* trigonal AlGa3TeSe3 (P3m1), +1.5% isotropic strain within the (0001) plane: r2SCANh calculated band gap 1.17 eV
* orthorhombic Al2Ni8P (Immm), under uniaxial strain of -1.2% in the [100] direction: DFT-r2SCAN longest distance from P to its first shell of neighbours 2.354 Å, mean transverse strain 0.315 %
* cubic AuCoRu6 (Pm-3): DFT-PBEsol volume 13.8 Å³ per atom
* rhombohedral CrCu2Cl6 (R3): r2SCAN+D3(BJ) volume 21.1 Å³ per atom